ScCoC2 (P4/nmm, No. 129) by r2SCAN+rVV10 → volume 9.9 Å^3/atom
Ti12ZnGa3 (P4/mmm) by DFT-r2SCAN → unit cell dimension a 4.006 angstrom, lattice constant c 16.01 angstrom
BaAu3Si (I4mm, No. 107), Va_Au× defect (9-fold site), calculated in a cell of 25 atoms by DFT-PBEsol → electronic DOS in a window of about ±0.4 eV centered on the Fermi energy 0.402 states/eV per atom
CoC4N6 (Pnnm, No. 58), Fe_Co defect, substituted fraction x = 1/4 by DFT-PBEsol → total magnetization of the cell 3 μB, highest spin moment of any atom 0.821 μB
chalcopyrite AgAlTe2, vanadium at the Al position, substituted fraction x = 1/8 by DFT-PBEsol → total magnetization of the cell 2 μB, highest spin moment of any atom 1.946 μB
BeCdSe2 (I-42d, No. 122), Va_Cd× defect, calculated in a cell of 32 atoms by mTASK → total magnetization of the cell 2 μB, highest spin moment of any atom 0.326 μB
MgMnIn4Se8 (R3m, No. 160) by DFT-r2SCAN (remark: not the ground state) → unit cell dimension a 8.027 angstrom, lattice constant c 19.47 angstrom
BaPt4In6 (P-6m2, No. 187), In_Pt× defect (8-fold site), calculated in a cell of 33 atoms by DFT-HSE06 → electronic DOS in a window of about ±0.4 eV centered on the Fermi energy 0.297 states/eV per atom
VNi2Te3 (P21/m, No. 11), ultrathin sheet, 2-layer slab by r2SCAN+D3(BJ) → mean nearest-neighbour distance 2.489 angstrom, thickness excluding van der Waals radii 10.52 angstrom, average interlayer spacing 6.800 angstrom
LaAuZn2In (I-4m2, No. 119) by r2SCAN+rVV10+SOC → electronic DOS in a window of about ±0.4 eV centered on the Fermi energy 0.578 states/eV per atom
Ba2AgAuAs2 (P-6m2, No. 187), (11-20) slab, 9.1 Å thick film by DFT-HSE06 → CBM depth below vacuum 2.69 eV
MgSn4Te5 (C2/m, No. 12), Va_Te× defect (site 2 of 3), 30-atom cell, chemical potentials of the pure elements by vdW-DF (remark: doubtful: it includes the strain energy of another functional's geometry) → ΔEf 1.83 eV